Simulation summary

crystal & system & method & remark & result \\
\hline
dual cation-doped m-Hf0.5Zr0.5O2 (P21/c) with Al on 3.12% and Y on 3.12% of cation sites and charge-compensating vacancies on 1.56% of O sites & 0 GPa, Hf15Zr15AlYO63 quasirandom supercell, single configuration & HSE06 on r2SCAN+rVV10 geometries & not checked against measurements & calculated band gap E_g (counting any defect levels) 5.4 eV \\
Y-substituted Pbca Hf0.5Zr0.5O2 (antipolar orthorhombic), Y/(all cations) = 6.25%, compensating O vacancy site fraction = 1.56% & Hf15Zr15Y2O63 SQS supercell, one configuration, matched to the polar phase's (111) plane at +3% biaxial strain, own lowest-energy orientation & HSE06 on r2SCAN+rVV10 geometries & not checked against measurements & calculated band gap E_g (counting any defect levels) 5.4 eV \\
vacancy-compensated Pbcn-HfO2 containing 12.5 at.% Al and 6.25 at.% Ce on a cation basis with 3.12% of its O sites empty & 0 GPa, Hf26Al4Ce2O62 quasirandom supercell, single configuration & HSE06 on r2SCAN+rVV10 geometries & not checked against measurements & calculated band gap E_g (counting any defect levels) 3.6 eV \\
180° (010) wall between ferroelectric domains of Pca21 orthorhombic HfO2 & tetragonal pattern retained, half-cell shift of the polar layers, ε_a = -3% and ε_b = 0% normal to the polar axis & r2SCAN+rVV10 & not checked against measurements & calculated band gap E_g (of a single domain, on the supercell's k-mesh) 4.9 eV; calculated band gap E_g (with the walls, on the supercell's k-mesh) 4.9 eV; E_VBM − E_VBM(single domain) 0.05 eV; conduction-band edge shift relative to a single domain -0.01 eV \\